Simulation summary

HSE06 predicts that Ge₂N₂O (#36) (+1.12% [100]/[010] shear strain) has a calculated band gap Eg of 4.53 eV.

GFN1-xTB (tight binding) gives RuRh8 (I4/mmm) a frequency of the lowest Γ-point optical mode (negative values denote imaginary frequencies) of 99.82 1/cm.

rev-vdW-DF2 gives ZrTaS2Te2 (P3m1) (-3.6% uniaxial strain along [1-100]) a near-Fermi-level density of states (DOS, window half-width ≈ 0.2 eV) of 0.593 states/eV per atom, a ΔE vs. the undeformed cell of 10.01 meV atom⁻¹ and a uniaxial tensile stress (negative in compression) of -3.469 GPa.

LDA predicts that C₁₄H₂₄N₂NiO₁₅P₄ (#15) (under 2 GPa pressure) has a maximum site-projected spin moment of 1.518 μ_B.

PET-MAD-S 1.6 (machine-learned potential) gives BaZn₂ (#15) a cell volume per atom of 25.6 Å³ per atom.

HSE06 predicts that ordered RuAsTe₀.₅Se₀.₅ (#2) has a longest Ru–neighbour distance in the first coordination sphere of 2.894 Å.

PBEsol predicts that macedonite (PbTiO₃) (remark: doubtful: it relaxed to a cell whose proportions differ from the given one's by over 8%) has a hole eff. mass (directional harmonic avg.) of 0.477 m₀.

HSE06 predicts that Pb₂MgSnTe₄ (#160) has a calculated Eg^dir of 0.882 eV.

r2SCAN gives SrSnTi₂O₆ (#146) a bulk modulus of 75 GPa.

HSE06 gives Hf₂TiMoN₂ (#38) a calculated band gap Eg of 0.00 eV.

PBEsol gives ordered Sr₀.₅Ca₀.₅S₂ (#12) a calculated band gap Eg of 0.16 eV.

r2SCAN predicts that Cu₂HgSnS₄ (#40) has a cell volume per atom of 21.5 Å³ per atom.

SG4 predicts that ordered AgInS₁.₅Te₀.₅ (#5) has a cell volume per atom of 25.8 Å³ per atom.

AK13 predicts that NaLiMgZrSe4 (P2/m) (-1% uniaxial strain along [100]) has a hole eff. mass (directional harmonic avg.) of 0.629 m₀.

HSE06 predicts that Ga₄BPAs₄ (#44) has a calculated Eg^dir of 0.963 eV.

AK13 predicts that MnGaNO (#29) (keeping the ZnGaNO lattice) has a magnetic moment per atom of 1.25 μB per atom.

PBEsol predicts that CuGa₂AsS₂ (#119) has a bulk modulus of 79 GPa.

HSE06 predicts that Cs₂SI₂Br₄ (#139) has a CBM effective mass of 0.39 m₀.

M05-2X predicts that RbGdTe₂ (#166) (keeping the RbCeTe₂ lattice) has a maximum site-projected spin moment of 7.017 μ_B.

HSE06 gives Ag₅F₄Br (#87) a calculated band gap Eg of 1.37 eV.

mBJ gives Rb₂PdH₆ (#225) (+1% equibiaxial strain in (001), other strain components zero) (remark: doubtful) a hole eff. mass (directional harmonic avg.) of 4.667 m₀.

PBEsol predicts that TiMnCo₄ (#216) (+3% equibiaxial strain in (001), other strain components zero) has a near-Fermi-level density of states (DOS, window half-width ≈ 0.2 eV) of 1.109 states/eV per atom, a spin polarisation near the Fermi level of -58.44 %, a maximum site-projected spin moment of 3.431 μ_B, a magnetocrystalline anisotropy energy (MAE, easy axis positive) of 0.033 meV atom⁻¹, a volumetric magnetocrystalline anisotropy Kmc (positive for easy axis, negative for easy plane) of 0.429 MJ/m³ and a M_orb for the most magnetic atomic species of 0.025 μ_B.

In experiments on unstrained In2O3 (cubic, Ia-3), the band gap is 2.8 eV (direct). evGW0@r2SCAN gives In2O3 (Cmc21) (+3% biaxial strain in the (001) plane) a calculated Eg^dir of 2.729 eV.

PBEsol predicts that Ti₃MoAl₂ (#65) has a cell volume per atom of 15.6 Å³ per atom.